Calculations on an O vacancy with added N near the interface of monoclinic HfO2(001) on amorphous SiO2 (0.2 Å from interface 1 in m-HfO$_2$) with hybrid DFT (HSE06) (remark: one site in one model; shallow levels aren't counted; includes a wider rearrangement of the stack) yield a stable charge state with the Fermi level at the VBM of monoclinic HfO$_2$ of 3 e and a defect charge state favoured when the Fermi level sits at the conduction-band minimum of m-HfO$_2$ of -1 e.